- BaPbTi2O6 [Pmm2], -3% biaxial strain in the (001) plane: PBEsol distance from barium to the furthest atom in its first coordination sphere 3.199 Å, lattice strain perpendicular to the (001) planes 9.307 %
- BaPO3 [P21/c], +1.5% uniaxial strain along [100]: PBEsol distance from barium to the furthest atom in its first coordination sphere 2.975 Å, mean ε_trans -0.502 %
- BaPbZr2O6 [Pmm2]: PBE distance from barium to the furthest atom in its first coordination sphere 3.160 Å
- barium monosilicide [Cmcm, orthorhombic], +3% (001) biaxial strain: PBEsol distance from barium to the furthest atom in its first coordination sphere 4.271 Å, lattice strain perpendicular to the (001) planes -1.149 %
- Ba₂SrTi₃O₉ [Cmmm, orthorhombic], -1.2% [100] uniaxial strain: r2SCAN distance from barium to the furthest atom in its first coordination sphere 2.864 Å, mean ε_trans 0.279 %
- Ba₂TiSnO₆ [Amm2, orthorhombic], +1% [001] uniaxial strain: r2SCAN distance from barium to the furthest atom in its first coordination sphere 3.025 Å, mean ε_trans -0.172 %
- orthorhombic La-123: r2SCAN distance from barium to the furthest atom in its first coordination sphere 2.952 Å
- orthorhombic BaCl2 [Pnma], +1.5% biaxial strain in the (100) plane: PBEsol distance from barium to the furthest atom in its first coordination sphere 3.595 Å, lattice strain perpendicular to the (100) planes -1.435 %
- barium titanate [Amm2, orthorhombic], +1% [010] uniaxial strain: PBE distance from barium to the furthest atom in its first coordination sphere 3.093 Å, mean ε_trans -0.072 %
- ordered Ba₀.₅Sr₀.₅Zr₀.₅Ti₀.₅O₃ [Pmm2, orthorhombic], -1.5% [001] uniaxial strain: PBE distance from barium to the furthest atom in its first coordination sphere 2.996 Å, mean ε_trans 0.317 %
- orthorhombic BaI2 [Pnma]: PBE distance from barium to the furthest atom in its first coordination sphere 3.635 Å
- ordered Ba₀.₅Sr₀.₅TiO₃ [Imm2, orthorhombic]: PBE distance from barium to the furthest atom in its first coordination sphere 2.963 Å
- Ba5P4 [Pnma], +0.8% uniaxial strain along [001]: PBEsol distance from barium to the furthest atom in its first coordination sphere 4.008 Å, mean ε_trans -0.203 %
- Ba3SrBi2 [Immm], -0.75% biaxial strain in the (010) plane: PBE distance from barium to the furthest atom in its first coordination sphere 4.649 Å, lattice strain perpendicular to the (010) planes 0.488 %
- BaTeF₆ [Fdd2, orthorhombic], -1% [010] uniaxial strain: r2SCAN distance from barium to the furthest atom in its first coordination sphere 3.136 Å, mean ε_trans 0.262 %
- barium disulfide [C2/c, monoclinic], +3% (001) biaxial strain: PBEsol distance from barium to the furthest atom in its first coordination sphere 3.232 Å, lattice strain perpendicular to the (001) planes -3.120 %